Computed values

Formula & System & Method & Remark & Ionization potential (IP) [eV] \\
\hline
molybdenum(IV) telluride & atomically thin sheet, +4% biaxial strain in its plane & DFT (PBEsol) & - & 5.08 \\
ordered HfSeTe0.25S0.75 & atomically thin sheet & hybrid DFT (HSE06) & doubtful & 5.93 \\
arsenious sulfide & atomically thin sheet, -1% uniaxial strain in its plane, at right angles to a shortest lattice vector & HSE06@PBE & - & 6.26 \\
PtSnSe4 & atomically thin sheet & revPBE & - & 5.33 \\
stannic sulfide & atomically thin sheet, +1.5% biaxial strain in its plane & rSCAN & - & 7.30 \\
InSe & sheet, -0.5% biaxial strain in its plane & DFT (PBE) & - & 5.97 \\
Al2TeSe & sheet, on the lattice of Ga2TeSe & hybrid DFT (HSE06) & doubtful & 5.92 \\
WSSe & atomically thin sheet & rSCAN & doubtful & 6.04 \\
GaInS3 & atomically thin sheet & HSE03 & doubtful & 7.37 \\
BiSbSe3 & atomically thin sheet & HSE06@PBE & doubtful & 5.94 \\
ReVS4 & atomically thin sheet & rSCAN & - & 5.86 \\
GaTe & sheet, +1% biaxial strain in its plane & DFT (PBEsol) & - & 5.32 \\
ReMo2NbS8 & atomically thin sheet, +1% biaxial strain in its plane & hybrid DFT (HSE06) & - & 5.97 \\
Sb2SeTe2 & atomically thin sheet & PBE+D3(BJ)+SOC & doubtful & 5.33 \\
MoSeTe & sheet & hybrid DFT (HSE06) & doubtful & 5.90 \\
ordered Sn0.25Ge0.75Se & atomically thin sheet, +1.6% biaxial strain in its plane & PBE+SOC & doubtful & 4.63 \\
ordered WS1.5Se0.5 & atomically thin sheet & TPSS & doubtful & 5.36 \\
GeSb2Se2Te2 & atomically thin sheet, -0.75% biaxial strain in its plane & RPBE & doubtful & 5.51 \\
WSe2 & sheet & DFT (PBEsol) & - & 5.12 \\
GeSe & sheet, +0.8% biaxial strain in its plane & MS2 & - & 4.63 \\
dicesium selenide & atomically thin sheet & DFT (r2SCAN) & - & 2.43 \\
diantimony trisulfide & atomically thin sheet, -1.5% biaxial strain in its plane & DFT (PBEsol) & - & 5.32 \\
ordered H2Mg0.5Cd0.5O2 & atomically thin sheet, +2% biaxial strain in its plane & DFT (PBE) & - & 4.25 \\
ordered ZrS0.25Se1.75 & atomically thin sheet, +3% biaxial strain in its plane & DFT (r2SCAN) & - & 6.29 \\